Calculated properties

[r2SCAN] Sr2Zn5In [Cmcm, No. 63]: shear modulus = 24.7 GPa, Young's modulus = 63.2 GPa, Poisson ratio = 0.28, density = 5.66 g/cm³, hydrostatic bulk modulus = 47.0 GPa, universal anisotropy index = 0.17